Calculated properties

Crystal & Case & Method & Remark & Wave number (harmonic) [1/cm] & Harmonic freq. (deuterated, H → D) [1/cm] \\
\hline
α-cristobalite SiO2(101) with 4.9 single silanols per nm² & band of the O-H stretch of hydrogen-bonded OH bonded to Si (one mode per cell) at the reacting site after the step O-SiMe3* + InMe3 → O-InMe2* + SiMe4 (earlier: SiMe3(NMe2) binds at O-H and loses NMe2 as HNMe2), 1.6 nm² cell & r²SCAN+rVV10 & such values missed their lab check in r2SCAN+rVV10; the product may have lower forms & 3484 & 2541 \\